Simulation summary

beta-Ga2O3 (C2/m), Zn on Ga's site next to interstitial Li, charge +2, spin 1, on the Ga site with 4 O at a mean 1.84 Å, about Cs symmetry, nucleus: Ga with 4 O at 1.82 to 1.86 Å, 3.25 Å from the atom with the most spin, mean of 2 alike by r2SCAN on HSE06 geometries → ⁶⁹Ga quadrupolar coupling constant CQ 18.1 MHz, integrated spin magnetization in the atom's Voronoi volume -0.002 electrons
α-GaN, vacancy–Be complex (VGa–BeGa), charge -2, spin 1, about C1 symmetry, nucleus: Ga with 4 N at 1.92 to 1.96 Å, 5.23 Å from the atom with the most spin by DD-PBE0 on HSE06 geometries → ⁶⁹Ga quadrupolar coupling constant CQ 12.6 MHz, integrated spin magnetization in the atom's Voronoi volume -0.004 electrons